tetragonal Ba₃HfO₉Zr₂ (space group P4/mmm, tetragonal)
functional: MACE-MPA-0 (machine-learned potential)
remark: without LO-TO splitting
highest Γ-point phonon frequency: 735 1/cm

33R-CSi
functional: DFT-PBE
calculated smallest direct gap: 3.170 eV
expt.: CSi (cubic, F-43m): smallest direct gap = 6.0 eV (300 K)

tetragonal CuLiNiTi (space group P4mm, tetragonal)
functional: MACE-MPA-0 (machine-learned potential)
remark: doubtful: it relaxed to a cell whose proportions differ from the given one's by over 8%
formation energy: -0.12 eV/atom

K2SeBr6 (space group Fm-3m)
functional: DFT-PBEsol
formation energy: -1.07 eV/atom